Computed values

Formula & Space group & System & Theory & Remark & Substitution energy [eV] \\
\hline
tetragonal intermetallic TiTaSn4 & I4/mcm, No. 140 & substitutional bismuth impurity at the tantalum site, 1 out of 4 & rev-vdW-DF2 & doubtful: it includes the strain energy of another functional's geometry & 1.1 \\
tetragonal intermetallic NiAu3 & P4/mmm, No. 123 & substitutional silver impurity at the gold site (next to 12 Au), 1 out of 24 & r²SCAN+SOC & doubtful: it includes the strain energy of another functional's geometry & -0.2 \\
Pb8SSe6Te & Cmmm & P substituting for Se (site 2 of 2), 1 in 12 & MACE-MPA-0 (machine-learned potential) & - & 1.9 \\
monoclinic Sc3Bi2Se (scandium bismuth selenide) & C2/m, No. 12 & substitutional molybdenum impurity at the bismuth site (site 2 of 3), 1 out of 12 & HSE06 & - & 2.5 \\
monoclinic PtPd3P (platinum palladium phosphide) & C2/m, No. 12 & substitutional zinc impurity at the platinum site, 1 out of 6 & r²SCAN+SOC & doubtful: it includes the strain energy of another functional's geometry & -0.2 \\
tetragonal CaLa2Se4 (calcium lanthanum selenide) & I-42d, No. 122 & substitutional chlorine impurity at the selenium site, 1 out of 16 & HSE06 & doubtful: it includes the strain energy of another functional's geometry & 0.7 \\
BaCa3Al8 & Cm & In substituting for Al (site 2 of 4), 1 in 24 & PET-OMat-S (machine-learned potential) & - & 0.0 \\
γ-TeO2 & P212121 & Y substituting for Te, 1 in 8 & HSE06 & - & -5.6 \\
orthorhombic intermetallic BaCoGa4 & Pmma, No. 51 & substitutional copper impurity at the cobalt site, 1 out of 4 & GGA-PBEsol & - & 0.4 \\
YInO3 & P63cm & Bi substituting for In, 1 in 6 & r²SCAN+D3(BJ) & - & 2.2 \\
monoclinic Mg2Zn2SeTe3 & Pm, No. 6 & substitutional bismuth impurity at the selenium site, 1 out of 4 & HSE06 & doubtful: it includes the strain energy of another functional's geometry & 2.7 \\
La2Ti2SiO9 & C2/m & Mn substituting for Ti (site 1 of 2), 1 in 4 & r²SCAN+rVV10 & doubtful: it includes the strain energy of another functional's geometry & 3.7 \\
cubic Pt3Bi2Se2 (platinum bismuth selenide) & I213, No. 199 & substitutional palladium impurity at the platinum site, 1 out of 12 & r²SCAN+SOC & doubtful: it includes the strain energy of another functional's geometry & -0.3 \\
triclinic Cs2Ba3Cu2Sb2S10 & P-1, No. 2 & substitutional tin impurity at the antimony site, 1 out of 4 & LDA & doubtful: it includes the strain energy of another functional's geometry & 0.3 \\
cubic gold & Im-3m, No. 229 & zinc at a substitutional site, 1 out of 54 & PET-OMAD-S (machine-learned potential) & - & -0.5 \\
cubic intermetallic MgAg2In & Fm-3m, No. 225 & substitutional gold impurity at the silver site, 1 out of 16 & r²SCAN+D3(BJ) & doubtful: it includes the strain energy of another functional's geometry & -0.6 \\